{"compound": "amorphous HfO2 with a surface OH density of 6.7 nm⁻²", "system": "intact adsorbed CF2, coverage 0.84 per nm²", "method": "r2SCAN on r2SCAN+rVV10 geometries", "remark": "one small patch, and a learned potential made the glass; partly dissociated, with a bond stretched by over 18%; at best metastable, as a reacted form is lower; a bond of the surface opens", "shift of the vacuum level by the adsorbate (relative to the adsorbate-free surface) [eV]": 0.31}
{"compound": "fluorine-terminated (101) surface of α-cristobalite SiO2 with 4.9 F atoms/nm²", "system": "intact adsorbed TaCl5, coverage 0.61 per nm²", "method": "r2SCAN on r2SCAN+rVV10 geometries", "shift of the vacuum level by the adsorbate (relative to the adsorbate-free surface) [eV]": -0.04}